{"compound": "wurtzite Zn0.750Ca0.250O, 180° domain wall, (11-20) wall plane", "system": "armchair IDB, one randomly generated alloy supercell, N = 240 sites", "method": "r2SCAN+rVV10", "lattice constant a (of a single domain) [Å]": 3.367, "lattice constant c (of a single domain) [Å]": 5.217}
{"compound": "Hf0.5Zr0.5O2 (polar orthorhombic Pca2₁) doped with Sc on 6.25% of the cation sublattice and charge-balanced by vacancies on 1.56% of O sites", "system": "(111) film, -1% biaxial strain, one Hf15Zr15Sc2O63 SQS", "method": "DFT-PBEsol", "remark": "not checked against measurements", "lattice constant a [Å]": 5.206, "lattice constant b [Å]": 5.013, "lattice constant c [Å]": 5.060}
{"compound": "Li and Hf co-doped wurtzite GaN (8.33% and 16.7% of cation sites, respectively)", "system": "zero external stress, random alloy modelled by one Ga36Hf8Li4N48 SQS", "method": "r2SCAN+rVV10", "remark": "not checked against measurements", "lattice constant a [Å]": 3.257, "lattice constant c [Å]": 5.179}
{"compound": "zinc blende Ga0.75Sc0.25N with Y on 2.08% of the cation sites", "system": "stress-free, one quasi-random Ga35Sc12YN48 cell", "method": "DFT (LDA)", "remark": "not checked against measurements", "lattice constant a [Å]": 4.559}
{"compound": "Hf0.5Zr0.5O2 (polar orthorhombic Pca2₁) doped with Lu on 6.25% of the cation sublattice and charge-balanced by vacancies on 1.56% of O sites", "system": "(001) film, 0% biaxial strain, one Hf15Zr15Lu2O63 SQS", "method": "DFT (LDA)", "remark": "not checked against measurements", "lattice constant a [Å]": 5.201, "lattice constant b [Å]": 5.007, "lattice constant c [Å]": 5.037}
{"compound": "hexagonal Al0.67Sc0.33N (layered, basal planes fixed flat) with site occupancies of 4.17% Ti (cation) and 4.17% C (anion)", "system": "zero external stress, random alloy modelled by one Al30Sc16Ti2C2N46 SQS", "method": "DFT-r2SCAN", "remark": "not checked against measurements", "lattice constant a [Å]": 3.443, "lattice constant c [Å]": 4.309}
{"compound": "GaN, layered hexagonal, buckling suppressed by constraint, Si dopant on 18.8% and compensating V_cation on 6.25% of cation sites", "system": "zero external stress, random alloy modelled by one Ga36Si9N48 SQS", "method": "DFT-r2SCAN", "remark": "not checked against measurements", "lattice constant a [Å]": 3.232, "lattice constant c [Å]": 4.733}
{"compound": "In/Nb co-substituted Pca2₁ Hf0.5Zr0.5O2 (In on 12.5% of cation sites, Nb on 12.5% of cation sites)", "system": "zero external stress, random alloy modelled by one Hf12Zr12In4Nb4O64 SQS", "method": "DFT-HSE06", "remark": "not checked against measurements", "lattice constant a [Å]": 5.276, "lattice constant b [Å]": 5.028, "lattice constant c [Å]": 5.073}